| compound | symmetry | case | functional | remark | result | experiment |
|---|---|---|---|---|---|---|
| Cd3Pd | I4/mmm, no. 139 | - | r²SCAN | - | resistivity from phonons at 300 K (in the basal plane) 6.497 μΩ cm; resistivity from phonons at 300 K (along c) 9.397 μΩ cm; electron-phonon coupling constant λ 0.332; electrons' mean free path at 300 K 15.47 nm | - |
| Cd4STe3 | I-42m | - | r²SCAN+D4+SOC | - | formation energy -0.60 eV/atom | - |
| Mg2CdZnTe4 | Cm, no. 8 | +0.75% [010] uniaxial strain | SCAN | - | theoretical smallest direct gap 1.789 eV | - |
| Y2O2BrI | P4mm, no. 99 | - | r²SCAN+D3(BJ) | - | lowest optical phonon at the zone centre (negative if imaginary) 63.28 cm⁻¹ | - |
| NaLa2NbO6 | R3, no. 146 | - | r²SCAN | - | electron effective mass 2.63 m_e | - |
| CuPt-ordered GaAlAs2 | - | - | MS2 | - | volume 23.0 Å³/atom | - |
| Zn5S2Se2Te | R3m | - | AM05 | - | electron effective mass 0.11 m_e | - |
| ScGaAl2N4 | Pmm2, no. 25 | +1% equibiaxial strain in (001) | GGA-PBEsol | without LO-TO splitting | highest zone-center phonon 695 cm-1 | - |
| Cu2GeCl6 | R-3 | - | HSE06+D3 | - | theoretical band gap 2.10 eV | - |
| Ag2TiSe3 | Imm2 | on the lattice of Ag2SnSe3 | MACE-MPA-0 (machine-learned potential) | - | lowest optical phonon at the zone centre (negative if imaginary) 41.04 cm⁻¹ | - |
| SnGe | P-6m2 | - | GGA-PBEsol | - | lowest optical phonon at the zone centre (negative if imaginary) 25.68 cm⁻¹ | - |
| ZrIrCoAl | F-43m, no. 216 | - | GGA-PBEsol | - | volume 14.7 Å³/atom | - |
| SnSTe | C2/m, no. 12 | - | rVV10 | - | lowest optical phonon at the zone centre (negative if imaginary) 50.64 cm⁻¹ | - |
| CaCdLaAg | P4mm, no. 99 | - | r²SCAN | - | volume 27.7 Å³/atom | - |
| VPt3 | Pm-3m, no. 221 | -2% [111] uniaxial strain | r²SCAN | without LO-TO splitting | highest zone-center phonon 206 cm-1 | - |
| Ca4Te3O | Pm-3m, no. 221 | - | LDA | doubtful: it includes the strain energy of another functional's geometry | formation energy -1.65 eV/atom | - |
| RuPt | R-3m, no. 166 | - | GGA-PBEsol | - | theoretical band gap 0.00 eV | - |
| CrB-type ScSi | Cmcm | -3% uniaxial strain along [010], other dimensions held | HISS | - | theoretical band gap 0.00 eV | unstrained ScSi (Cmcm): band gap = 0 eV (metallic, no gap) |
| ScTiCu4Al2 | P4/mmm | - | GGA-PBEsol | - | bulk modulus 133 GPa | - |
| NbW2Au3 | P4/mmm, no. 123 | - | GGA-PBEsol | - | density of states within about 0.2 eV of the Fermi level 0.805 states/eV per atom; shear modulus (Hill average) 85.37 GPa; Young's modulus (Hill average) 229.2 GPa; elastic constant C11 388.5 GPa; elastic constant C12 146.5 GPa; elastic constant C13 196.5 GPa | - |
| Sr2AlGeP | P21/m, no. 11 | - | r²SCAN0 | - | theoretical band gap 1.16 eV | - |
| CaF2-type NiSi2 | - | +1.5% equibiaxial strain in (110) | GGA-PBEsol | - | density of states within about 0.2 eV of the Fermi level 0.305 states/eV per atom; mean Fermi velocity 6.546 10⁵ m/s; energy relative to the unstrained cell 4.267 meV/atom; mean in-plane stress, positive in tension 3.525 GPa | - |
| BaAs | P-6m2, no. 187 | - | LDA | doubtful: it includes the strain energy of another functional's geometry | formation energy -1.01 eV/atom | - |
| Cd6S5Se | C222 | - | r²SCAN | - | formation energy -0.81 eV/atom | - |